Computed values

| Formula | Space group | System | Theory | Remark | Result |
|---|---|---|---|---|---|
| an O vacancy near the interface of HfO2/SiO2 on Si(110) | - | 0.9 Å into the amorphous HfO2 from interface 2, the first interface of SiO2 with HfO2, total charge +1, reaction: H in the O vacancy → the vacancy + H on a nearby anion | HISS + transition-state theory with a kT/h prefactor | one path at one site in one model; the products have a lower arrangement; not checked against measurements | log10(k$_{rev}$/s⁻¹) with zero-point energy correction at 125 °C -4.6; log10(k$_{rev}$/s⁻¹) with zero-point energy correction at 400 °C 2.8 |
| orthorhombic yttrium fluoride | - | Re substitutional on Y | r²SCAN | this charge state isn't settled | shortest Re–F bond length, q = +1 1.97 Å; Re off-site displacement, q = +1 0.45 Å; shortest Re–F bond length, q = 0 2.01 Å; Re off-site displacement, q = 0 0.59 Å; shortest Re–F bond length, q = -3 2.07 Å; Re off-site displacement, q = -3 1.18 Å |
| Mo(C$_{6}$H$_{6}$)_ads → Mo_ads + C$_{6}$H$_{6}$_ads on molybdenum (321) | - | - | rev-vdW-DF2 | - | d$_{TS}$(Mo-C), breaking bond 3.78 Å; imaginary frequency of the transition state (magnitude, rigid slab) 63 1/cm; total net Bader charge of the adsorbed species in the TS geometry -1.05 e |
| wurtzite GaN | P63mc | Si on Ga's site next to a vacancy of Ga, net spin 1 μB at charge +1 and 2 μB at charge 0 | HISS | the spin is unsure; may be a broken-symmetry spin state; such barriers missed their lab check, and real ones can be far lower | ΔE$_{b}$ for hole capture, q = 0 (classical, from potential energy curves along the configuration coordinate) 0.19 eV; ΔE$_{b}$ for h⁺ capture (Marcus), initial charge state 0 0.17 eV |
| tetragonal copper dialuminide (CuAl$_{2}$) | I4/mcm | brittle cleavage parallel to the (100) crystallographic plane, C16-type, cleavage dividing a single atomic layer between the two surfaces, both faces Al-terminated | r²SCAN | this cut was chosen for its relaxed work, and a flat one may break fewer bonds | rigid-body separation energy E$_{sep}$ at a crack opening of 0.15 Å 0.066 J/m²; rigid-body separation energy E$_{sep}$ at a crack opening of 0.3 Å 0.250 J/m²; rigid-body separation energy E$_{sep}$ at a crack opening of 0.45 Å 0.501 J/m²; rigid-body separation energy E$_{sep}$ at a crack opening of 0.6 Å 0.784 J/m²; rigid-body separation energy E$_{sep}$ at a crack opening of 0.65 Å 0.880 J/m²; rigid-body separation energy E$_{sep}$ at a crack opening of 0.8 Å 1.169 J/m² |
| a-InGaZnO (In:Ga:Zn = 2:1:2) | - | In atom (bonded to 6 O at 2.07 to 2.40 Å), no defects, quench #7 | HSE06 on r2SCAN geometries | such values missed their lab check, which had only other elements; a learned potential made the glass | ¹¹⁵In C_Q 321 MHz |
| one Br atom on free-standing graphene with a V$_{6}$ pore formed by removing one hexagonal ring | - | - | r2SCAN+rVV10 | r2SCAN+rVV10 missed the one such barrier measured; a lower site may be missing; the atom falls into the opening, which then holds it; a hop in from further out wasn't calculated; leaving the opening costs more | activation barrier for migration from the landing site through the 2D layer 0.00 eV |
| clean TiN(100) | - | ordered monolayer of the thiol C8H18S (R-SH → RS* + ½ H2, R = octyl), areal density 3.2 nm⁻², 2-molecule supercell | rev-vdW-DF2 | this kind of calculation missed its lab check; such changes were mostly too negative | Φ$_{coated}$ − Φ$_{uncoated}$ 0.80 eV |